First-principles data

RbGdS2 (R-3m) by r2SCAN+rVV10 → occupied S 3p band centre relative to the VBM -1.33 eV